Calculated properties

* the gas-phase reaction Cr(CO)5(PF3) → Cr(CO)5 + PF3: ωB97M-V//PBE0-D3(BJ) (remark: this method missed its lab check) bond dissociation enthalpy (BDE) at 298 K 161.5 kJ/mol, Gibbs free energy of reaction at 298 K and 1 bar 113 kJ/mol, Gibbs free energy of reaction at 500 K and 1 bar 77 kJ/mol, Gibbs free energy of reaction at 700 K and 1 bar 43 kJ/mol